Simulation summary

Within r²SCAN+rVV10, triclinic C8H6O4S2W (space group P-1) is found to have a CBM effective mass of 3.19 m₀.
Mg2GeO4 (space group Fd-3m) (at 5 GPa) was studied in HLE17, where its CBM effective mass equals 0.39 m₀.
rhombohedral C4Cl3CoO4Si (space group R3) (+1.5% uniaxial strain along [11-20]) was studied in r²SCAN+D3(BJ), where its CBM effective mass equals 6.79 m₀.
Within PBEsol, tetragonal Cd5OTe4 (space group I-4m2) is found to have a CBM effective mass of 0.04 m₀.